| Compound | System | Theory | Remark | Result |
|---|---|---|---|---|
| unsupported (001) nanosheet comprising 8 cationic layers of orthorhombic Pca21-Hf0.5Zr0.5O2 | polar axis c, Hf and Zr in alternate planes, with 2 H2O taken up on each face and 1 × (H⁺ taken off on the positive face and H⁺ added on the negative face) per 26 Å² cell | PBEsol on r2SCAN+rVV10 geometries | not checked against measurements; rough, as the bare film leaves this phase | H2O uptake energy per cell with respect to the clean slab (negative values favor uptake) -5.563 eV |
| unsupported (100) nanosheet comprising 6 cationic layers of orthorhombic Pca21-ZrO2 | polar axis c, with 1 HCl taken up on each face per 26 Å² cell | PBEsol on r2SCAN+rVV10 geometries | not checked against measurements; the bare film is only metastable | E_ads per HCl on the clean slab (negative if exothermic) -1.581 eV |